Computed values

Compound	Symmetry	Case	Theory	Distance between Ge and its nearest neighbor As in the -1 charge state [Å]	Displacement of Ge from the lattice site in charge state -1 [Å]
CuAu-ordered GaAlAs2	P-4m2	Ge on Al's site, an ordered alloy	DD-RSH-CAM	2.48	1.43